Simulation summary

Formula & Case & Method & Remark & Result \\
\hline
clean GaAs(001) beta2(2x4) & reaction H2O(g) → OH* + H* (dissociative adsorption; OH goes to the Ga atom and H to the As atom) at a threefold atom at the trench's edge and the dimer atom that it bears (bare Ga and bare As), in-plane supercell area 2.55 nm² & transition-state theory on RPBE//r²SCAN+rVV10 & r2SCAN+rVV10 missed its lab check on barriers & log10 of the reaction rate per free site in s⁻¹ from the gas at 1 Torr and 400 °C -3.7; log10 of the reaction rate per free site in s⁻¹ from the gas at 1 Torr and 550 °C -2.5; log10 of the reaction rate per free site in s⁻¹ from the gas at 1 Torr and 700 °C -1.7; log10 k (s⁻¹) for barrier crossing from the adsorbed state, 400 °C 5.0 \\
(2×1) dimer reconstruction of silicon (100) bearing one chemisorbed hydrogen atom on each dimer atom & reaction Si-H* + BCl3 → Si-Cl* + BHCl2 (ligand's swap with surface hydrogen), A_cell = 1.18 nm² & transition-state theory on RPBE//r²SCAN+rVV10 & not checked against measurements & log10 of the reaction rate per free site (s⁻¹) from the gas phase at 1 Torr and 100 °C -16.0; log10 of the reaction rate per free site (s⁻¹) from the gas phase at 1 Torr and 200 °C -12.4; log10 of the reaction rate per free site (s⁻¹) from the gas phase at 1 Torr and 300 °C -10.0; log10 of the reaction rate per free site (s⁻¹) from the gas phase at 1 Torr and 400 °C -8.2 \\